According to PBEsol on r²SCAN geometries, vacancy-assisted Li migration in Al3Ni2 in P-3m1, #164 (substitutional on the Ni site, paired with a Ni vacancy, chemical potentials limited by the elemental phases or spontaneous vacancy formation, competing compounds neglected) (remark: the same calculation in r2SCAN missed its lab check; the whole cell distorts, so it may depend on the cell's size; diffusion in real samples may be far faster) has an activation energy of diffusion with equilibrium vacancies (Ni-rich) of 4.49 eV and an activation energy of diffusion with equilibrium vacancies (Al-rich) of 2.93 eV.

At the optB86b-vdW on r²SCAN geometries level, vacancy-assisted Ru migration in iridium monosilicide in Pnma, #62 (at an Ir lattice site with a paired Ir vacancy, cell axes ordered b < a < c, rich limits bounded by the pure elements or by spontaneously forming vacancies, no competing compounds included) (remark: the same calculation in r2SCAN missed its lab check; an upper bound; diffusion in real samples may be far faster) shows an activation energy of diffusion with equilibrium vacancies (Ir-rich) of 4.20 eV and an activation energy of diffusion with equilibrium vacancies (Si-rich) of 2.91 eV.

According to PBEsol on r²SCAN geometries, vacancy-assisted Pd migration in tantalum nitride in P-62m, #189 (substitutional on the Ta site, paired with a Ta vacancy, chemical potentials limited by the elemental phases or spontaneous vacancy formation, competing compounds neglected) (remark: the same calculation in r2SCAN missed its lab check; may not be converged with the cell's size; diffusion in real samples may be far faster) has an activation energy of diffusion with equilibrium vacancies (Ta-rich) of 6.78 eV and an activation energy of diffusion with equilibrium vacancies (N-rich) of 4.09 eV.

At the RPBE on r²SCAN geometries level, vacancy-assisted K migration in pentatitanium trisilicide in P63/mcm, #193 (substitutional on the Ti site, paired with a Ti vacancy, chemical potentials limited by the elemental phases or spontaneous vacancy formation, competing compounds neglected) (remark: the same calculation in r2SCAN missed its lab check; diffusion in real samples may be far faster) shows an activation energy of diffusion with equilibrium vacancies (Ti-rich) of 4.89 eV and an activation energy of diffusion with equilibrium vacancies (Si-rich) of 3.69 eV.

According to RPBE on r²SCAN geometries, Bi migration by the vacancy mechanism in W in Pm-3n (on W's site, paired with a vacancy of W) (remark: the same calculation in r2SCAN missed its lab check on differences between solutes) has an activation energy of diffusion with equilibrium vacancies of 5.46 eV and an activation energy of diffusion at a fixed vacancy concentration of 1.99 eV.

At the r2SCAN meta-GGA level, vacancy-assisted Os migration in tungsten carbide in P-6m2, #187 (substitutional on the W site, paired with a W vacancy, chemical potentials limited by the elemental phases or spontaneous vacancy formation, competing compounds neglected) (remark: this method missed its lab check; diffusion in real samples may be far faster) shows an activation energy of diffusion with equilibrium vacancies (W-rich) of 10.48 eV and an activation energy of diffusion with equilibrium vacancies (C-rich) of 10.02 eV.

According to optB86b-vdW on r²SCAN geometries, vacancy-assisted Zn migration in niobium carbide in Fm-3m, #225 (substitutional on the Nb site, paired with a Nb vacancy, chemical potentials limited by the elemental phases or spontaneous vacancy formation, competing compounds neglected) (remark: the same calculation in r2SCAN missed its lab check; diffusion in real samples may be far faster) has an activation energy of diffusion with equilibrium vacancies (Nb-rich) of 7.93 eV and an activation energy of diffusion with equilibrium vacancies (C-rich) of 7.80 eV.

According to optB86b-vdW on r²SCAN geometries, vacancy-assisted Bi migration in aluminum in Fm-3m, #225 (Al-site substitutional–vacancy pair, vacancy also on the Al site) (remark: the same calculation in r2SCAN missed its lab check on differences between solutes) has an activation energy of diffusion with equilibrium vacancies of 0.66 eV and an activation energy of diffusion at a fixed vacancy concentration of 0.14 eV.

At the PBEsol on r²SCAN geometries level, vacancy-assisted Hf migration in zirconium carbide in Fm-3m, #225 (substitutional on the Zr site, paired with a Zr vacancy, chemical potentials limited by the elemental phases or spontaneous vacancy formation, competing compounds neglected) (remark: the same calculation in r2SCAN missed its lab check; a lower resting form isn't counted; a lower path may be missing; diffusion in real samples may be far faster) shows an activation energy of diffusion with equilibrium vacancies (Zr-rich) of 12.37 eV and an activation energy of diffusion with equilibrium vacancies (C-rich) of 11.41 eV.

According to RPBE on r²SCAN geometries, Re migration by the vacancy mechanism in TiB2 in P6/mmm (on Ti's site, paired with a vacancy of Ti, rich limits set by the pure elements or spontaneous vacancies, ignoring other compounds) (remark: the same calculation in r2SCAN missed its lab check; may not be converged with the cell's size; diffusion in real samples may be far faster) has an activation energy of diffusion with equilibrium vacancies (Ti-rich) of 10.88 eV and an activation energy of diffusion with equilibrium vacancies (B-rich) of 7.78 eV.

At the optB86b-vdW on r²SCAN geometries level, vacancy-assisted Mo migration in AlSc in Pm-3m, #221 (solute Mo substituted for Sc plus an Sc vacancy as the starting pair, whose minimum-energy configuration has Mo on the Al site, rich conditions bounded by the pure elements or by vacancies forming spontaneously, ignoring competing phases) (remark: the same calculation in r2SCAN missed its lab check; the whole cell distorts, so it may depend on the cell's size; diffusion in real samples may be far faster) shows an activation energy of diffusion with equilibrium vacancies (Sc-rich) of 2.46 eV and an activation energy of diffusion with equilibrium vacancies (Al-rich) of 1.51 eV.

At the r2SCAN meta-GGA level, vacancy-assisted Os migration in AlMo3 in Pm-3n, #223 (substitutional on the Mo site, paired with a Mo vacancy, chemical potentials limited by the elemental phases or spontaneous vacancy formation, competing compounds neglected) (remark: this method missed its lab check; an upper bound; diffusion in real samples may be far faster) shows an activation energy of diffusion with equilibrium vacancies (Mo-rich) of 6.52 eV and an activation energy of diffusion with equilibrium vacancies (Al-rich) of 6.18 eV.

At the PBEsol on r²SCAN geometries level, vacancy-assisted K migration in Nb4N3 in I4/mmm, #139 (substitutional on the Nb site, paired with a Nb vacancy, chemical potentials limited by the elemental phases or spontaneous vacancy formation, competing compounds neglected) (remark: the same calculation in r2SCAN missed its lab check; diffusion in real samples may be far faster) shows an activation energy of diffusion with equilibrium vacancies (Nb-rich) of 5.66 eV and an activation energy of diffusion with equilibrium vacancies (N-rich) of 3.62 eV.

According to optB86b-vdW on r²SCAN geometries, vacancy-assisted Pt migration in molybdenum phosphide in P-6m2, #187 (substitutional on the Mo site, paired with a Mo vacancy, chemical potentials limited by the elemental phases or spontaneous vacancy formation, competing compounds neglected) (remark: the same calculation in r2SCAN missed its lab check; a structure wasn't relaxed in its final electronic state; a saddle isn't fully relaxed; an upper bound; diffusion in real samples may be far faster) has an activation energy of diffusion with equilibrium vacancies (Mo-rich) of 5.75 eV and an activation energy of diffusion with equilibrium vacancies (P-rich) of 4.38 eV.

According to RPBE on r²SCAN geometries, vacancy-assisted Ti migration in molybdenum monocarbide in P-6m2, #187 (substitutional on the Mo site, paired with a Mo vacancy, chemical potentials limited by the elemental phases or spontaneous vacancy formation, competing compounds neglected) (remark: the same calculation in r2SCAN missed its lab check; diffusion in real samples may be far faster) has an activation energy of diffusion with equilibrium vacancies (Mo-rich) of 8.23 eV and an activation energy of diffusion with equilibrium vacancies (C-rich) of 7.86 eV.

At the optB86b-vdW on r²SCAN geometries level, vacancy-assisted Ta migration in iridium oxide in P42/mnm, #136 (substitutional on the Ir site, paired with an Ir vacancy, chemical potentials limited by the elemental phases or spontaneous vacancy formation, competing compounds neglected) (remark: the same calculation in r2SCAN missed its lab check; a lower path may be missing; diffusion in real samples may be far faster) shows an activation energy of diffusion with equilibrium vacancies (Ir-rich) of 7.28 eV and an activation energy of diffusion with equilibrium vacancies (O-rich) of 4.45 eV.